Crystal & Symmetry & Case & Theory & Result \\
\hline
tetragonal GaCuGeSiP$_4$ & I-4, tetragonal & - & HSE06 & computed band gap 1.55 eV \\
monoclinic ordered In$_{0.1}$Ga$_{0.4}$Al$_{0.5}$Sb$_{0.8}$As$_{0.2}$ & P2, monoclinic & - & r2SCAN, on the structure from r2SCANh, of the electrons alone, at long wavelengths & refractive index in r2SCAN 3.456; birefringence in r2SCAN 0.031 \\
triclinic GaKSi$_7$Te$_{12}$ & P1, triclinic & - & HSE06 & computed least direct gap 2.47 eV; computed band gap with spin-orbit coupling 2.40 eV; density 3.14 g/cm³; energy above competing phases 32 meV/atom \\
cubic Ta$_3$AlN$_6$ & Ia-3, cubic & - & r²SCAN & volume 11.1 Å³/atom \\
monoclinic BiTlO$_2$ & Pm, monoclinic & - & rev-vdW-DF2 & volume 20.0 Å³/atom \\
hexagonal InSc$_2$P & P6$_3$/mmc, hexagonal & - & r²SCAN & energy of formation -1.06 eV/atom \\
rhombohedral CrSiS$_3$ & R-3, rhombohedral & temperature: 300 & r2SCAN+rVV10 & share of the heat-carrying phonons' scattering that is by four-phonon collisions at 300 K by the Boltzmann equation in r2SCAN 4.4 %; free path beyond which half of the heat is carried at 300 K by the Boltzmann equation in r2SCAN 129.5 nm \\
tetragonal HfBaTl$_2$Te$_4$ & I-42m, tetragonal & - & HSEsol & electronic permittivity 8.45; lowest optical vibration at Γ 24 cm⁻¹; highest vibration at Γ, with the longitudinal shift 197 cm⁻¹ \\